DFT results

| formula | space group | case | measured | theory | result |
|---|---|---|---|---|---|
| Cs14Rb4O7 | P-3 | (12-33) surface | - | r2SCAN+rVV10 | surface energy 0.15 J/m2 |
| rhombohedral Re<sub>5</sub>WTi<sub>2</sub> | R-3m, No. 166 | (01-18) face | - | r2SCAN | work function 4.88 eV |
| monoclinic TaScO<sub>4</sub> | P2<sub>1</sub>/c, No. 14 | - | - | DD-RSH-CAM with spin-orbit coupling | computed DD-RSH-CAM minimum direct gap minus fundamental gap 0.00 eV |
| triclinic Bi<sub>4</sub>Pb<sub>5</sub>Ge<sub>2</sub>Te<sub>13</sub> | P-1, No. 2 | - | - | r2SCAN+rVV10 | mass per unit volume 7.44 g/cc; energy relative to the most stable decomposition products 50 meV/atom; cohesive energy E<sub>c</sub> 3.05 eV/atom |
| tetragonal GaIr<sub>2</sub>Ta<sub>2</sub>As | I-42d, No. 122 | - | - | r2SCAN with the gap of HSE06, with independent particles | max. principal RI (λ = 1550 nm) 4.06 |
| orthorhombic CdCsSbTe<sub>3</sub> | Cmcm, No. 63 | - | - | r2SCAN | mass per unit volume 5.44 g/cc; energy relative to the most stable decomposition products 8 meV/atom; cohesive energy E<sub>c</sub> 2.47 eV/atom |
| K2SiN2 | Ibam | - | - | r2SCAN | mass per unit volume 2.71 g/cc; energy relative to the most stable decomposition products 6 meV/atom; cohesive energy E<sub>c</sub> 3.90 eV/atom |
| cubic BeTe | F-43m, No. 216 | - | band gap = 2.8 eV | HSE06 | computed electronic band gap 2.66 eV |
| tetragonal NiCaN | P4<sub>2</sub>/mmc, No. 131 | - | - | r2SCAN | heat of formation -0.76 eV/atom |
| Ba2InTaS6 | P21/c | - | - | r2SCAN | heat of formation -1.57 eV/atom |
| HfZr2N4 | R-3m | (0001) surface | - | r2SCAN | IP 6.05 eV |
| cubic PbSr<sub>2</sub> | Fm-3m, No. 225 | temperature: 300 | - | r2SCAN | κ<sub>L</sub> along the highest-κ direction at 300 K (r2SCAN, BTE) 2.79 W m-1 K-1; directionally averaged lattice thermal conductivity κ<sub>l</sub> at 300 K for a monoisotopic composition (Peierls–Boltzmann equation, r2SCAN) 2.80 W m-1 K-1; 4ph scattering rate Γ<sub>4ph</sub> normalised by the total rate for heat-carrying modes at 300 K (BTE with r2SCAN force constants) 11.0 %; Λ<sub>50</sub> at 300 K (phonon BTE, r2SCAN) 11.3 nm; lattice thermal conductivity κ<sub>a</sub> at 300 K from r2SCAN BTE calculations 2.79 W m-1 K-1; r2SCAN lattice thermal conductivity κ<sub>L</sub> in the b direction at 300 K from the phonon Boltzmann equation 2.79 W m-1 K-1 |
| hexagonal Ni<sub>3</sub>LiB<sub>2</sub> | P6<sub>2</sub>22, No. 180 | - | - | r2SCAN | ρ(300 K) 20.6 μΩ-cm |
| hexagonal Mg<sub>2</sub>SrN<sub>2</sub> | P6<sub>3</sub>/mmc, No. 194 | - | - | r2SCAN with the gap of HSE06, with independent particles | extinction coefficient k of the film at 193 nm 1.36; film refractive index at 193 nm 2.22 |
| cubic Mo<sub>2</sub>WTa | Fm-3m, No. 225 | - | - | r2SCAN | V/N 16.1 Å^3/atom |
| rhombohedral Hf<sub>3</sub>ON<sub>3</sub>Cl | R-3m, No. 166 | - | - | HSE06 | computed electronic band gap 2.96 eV |
| tetragonal Ga<sub>6</sub>La | P4/mmm, No. 123 | - | - | r2SCAN | net magnetic moment μ 0.00 μB/atom |
| 2H-SnS2 | P-3m1 | carriers: electrons, per-atom: 0.05 | - | r2SCAN | superconducting critical temperature T<sub>c</sub> with 0.05 added electrons per atom in r2SCAN 8.8 K; r2SCAN superconducting transition temperature from anisotropic theory with 0.05 added electrons per atom 8.8 K; EPC constant λ at an n-type doping level of 0.05 electrons/atom (r2SCAN) 0.76; logarithmic average phonon frequency ω<sub>log</sub> at a doping of 0.05 electrons per atom in r2SCAN 18.2 meV |
| hexagonal Ta<sub>4</sub>C<sub>3</sub>P | P6<sub>3</sub>/mmc, No. 194 | - | - | r2SCAN+rVV10, with independent particles | extinction coefficient k of the film at 193 nm 2.01; film refractive index at 193 nm 2.14 |
| Sc3MgRu4 | Im-3m | - | - | r2SCAN | heat of formation -0.36 eV/atom |
| tetragonal Ga<sub>8</sub>Sr<sub>4</sub>Ge<sub>15</sub> | I-42m, No. 121 | (110) face | - | r2SCAN+rVV10 | surface energy 1.05 J/m2 |
| hexagonal Sc<sub>7</sub>B<sub>10</sub>S<sub>2</sub> | P-6m2, No. 187 | (10-17) face | - | r2SCAN | surface energy 1.87 J/m2 |
| LiMg6B2 | P-6m2 | spin-orbit: if heavy | - | r2SCAN | r2SCAN logarithmically averaged phonon energy ħω_log, with the spin-orbit coupling correction if any 33.8 meV; clean-limit λ<sub>L</sub> (r2SCAN, SOC-corrected where applicable) 46 nm; clean-limit coherence length (r2SCAN, with any SOC correction) 6800 nm; r2SCAN Fermi-surface spread of the superconducting gap Δ<sub>k</sub>, including any spin-orbit correction 645 %; product λ⟨ω²⟩ of EPC constant and mean square phonon frequency in r2SCAN, with any SOC correction 725 meV² |
| tetragonal PbCaSe<sub>2</sub> | I4<sub>1</sub>/amd, No. 141 | carriers: both | - | HSE06 | valence band complexity factor N<sub>v</sub>*K* from HSE06 14.1; assured HSE06 complexity factor for holes 14.1; smallest HSE06 direct gap between the top two valence bands near the band edge 0.03 eV; average effective mass of the heavier carrier (HSE06) 0.23 m₀ |